DFT results

1. trigonal Al4Ga2AsSb5 (P3m1, No. 156), Mg atom occupying an Al lattice site (Mg_Al) (site 2 of 4), 1-in-16 replacement: HSE06 (remark: doubtful) theoretical largest Eg near the Fermi energy 0.670 eV, total spin moment per cell 0.000 μB, maximum local spin moment 0.000 μB